Calculated properties

rubidium cyanamide (Rb2CN2) in C2/m, no. 12 by PBEsol → static permittivity 7.6
Na2CaSnSTe3 in Cm, +1% biaxial strain in the (100) plane by r2SCAN → static permittivity 6.9
SnIn2MgO6 in R3, no. 146, +1% strain along the [1-100] axis, no transverse cell relaxation by PBEsol → static permittivity 12.4
Li5PS in P4/mmm, no. 123, uniaxial strain ∥ [001]: +0.8% by r2SCAN → static permittivity 14.9